Calculated properties

At the DFT-r2SCAN level, KVO2 (P41212) shows a largest atomic moment of 1.45 μB, a magnetisation of 0.36 T, a size of the spin polarisation at Fermi level of 100 % and a lead of parallel spins over the best other order of 10 meV per magnetic atom. At the DFT-PBE level, PrIr2O6 (P-31m) shows a volume of 14 Å³ per atom. According to r2SCAN+rVV10, CsV2HS2 (P4/mmm) has a density of 4.40 g/cm³, an energy above competing phases of -71 meV/atom and a cohesive energy of 4.32 eV/atom. According to DFT-r2SCAN, ZrPtAs (F-43m) (non-spin-polarized) has a volume of 20 Å³ per atom. At the DFT-r2SCAN level, Co2RuO4 (Imma) shows a calculated band gap of 0.0 eV. At the DFT-PBE level, chromium orthoniobate (Pnc2) shows a largest atomic moment of 2.34 μB, a magnetisation of 0.53 T and a lead of parallel spins over the best other order of 5 meV per magnetic atom. At the DFT-HSE06 level, γ-LiFeO2 (I41/amd) shows a calculated band gap of 3.4 eV. According to DFT-HSE06, KNaIn2Te4 (I-4) has a calculated least direct gap of 1.74 eV. At the DFT-HSE06 level, CuGeI3 (P3m1) shows a calculated band gap of 1.5 eV. According to DFT-PBE, wolframite-type manganese(II) molybdate (P2/c) has a density of 5.25 g/cm³, an energy above competing phases of 6 meV/atom and a cohesive energy of 5.62 eV/atom. When MnMoO4 (α, C2/m) is measured, the density is 4.05 g/cm³ (297 K, pycnometry). According to r2SCAN+rVV10, YXeBr3 (I4132) has a net magnetic moment of 0.0 μB per atom. According to r2SCAN+D4, Si3(NH3)Cl11N (P3) has a net magnetic moment of 0.0 μB per atom.